Task: estimate the Stillinger-Weber (force field) result for Cd5S3Se2 (I-4m2) (uniaxial ε_[001] = +2%, ε_⊥ = 0).
Answer: lowest ω_opt(Γ) (< 0 if imaginary) 61.10 cm-1

Q: What does DFT-LDA give for CoPb2I6 (C2/m)?
A: The highest spin magnetic moment among all atomic sites is 2.281 μB.

Q: What does GFN1-xTB (tight binding) give for Sn2GeSi (Pmm2) (uniaxially strained by -0.75% along [010])?
A: The cell volume per atom is 27.6 Å3/atom.

Task: estimate the HSE06 hybrid DFT result for Ga3BN3As (P3m1).
Answer: lowest ω_opt(Γ) (< 0 if imaginary) 92.12 cm-1